DFT results

Within r2SCAN, B37N35 (P1) is found to have a net magnetization of 0.00 μ_B/atom.
Within rev-vdW-DF2, Rb2Li3CuSeS2 (C2/m) is found to have a net magnetization of 0.00 μ_B/atom.
Within r2SCAN, Hg2Zr (P4/mmm) is found to have a net magnetization of 0.00 μ_B/atom.
Nb3Ge (P1) was studied in r2SCAN, where its net magnetization equals 0.00 μ_B/atom.
Within r2SCAN, Bi5La3O12 (C2/m) is found to have a net magnetization of 0.00 μ_B/atom.
Within r2SCAN, Ca6ZrO8 (Fmmm) is found to have a net magnetization of 0.00 μ_B/atom.
GeTe2 (P42/nmc) was studied in r2SCAN+D4, where its net magnetization equals 0.00 μ_B/atom.
Within r2SCAN, Ga2Hg3S6 (P21) is found to have a net magnetization of 0.00 μ_B/atom.
Ba2Zr2TiO8 (Cm) was studied in r2SCAN, where its net magnetization equals 0.00 μ_B/atom.
simple hexagonal Sn was studied in r2SCAN+rVV10, where its net magnetization equals 0.00 μ_B/atom.
Within r2SCAN, Hf7HgSr16O32 (P2/m) is found to have a net magnetization of 0.00 μ_B/atom.
MgSi8As10 (C2/m) was studied in r2SCAN+rVV10, where its net magnetization equals 0.00 μ_B/atom.